Calculated properties

HSE06 hybrid DFT gives BaPb₂Nb₂O₈ in R3m (remark: doubtful: the cell and its end members may not have kept one structure) a ΔH_mix relative to Ba₃Nb₂O₈ (R3̄m) and Pb₃Nb₂O₈ (R3̄m) of -7.302 meV atom⁻¹.
HSE06 hybrid DFT gives Ba₂PbNb₂O₈ in R3̄m (remark: doubtful: the cell and its end members may not have kept one structure) a ΔH_mix relative to Ba₃Nb₂O₈ (R3̄m) and Pb₃Nb₂O₈ (R3̄m) of 17.19 meV atom⁻¹.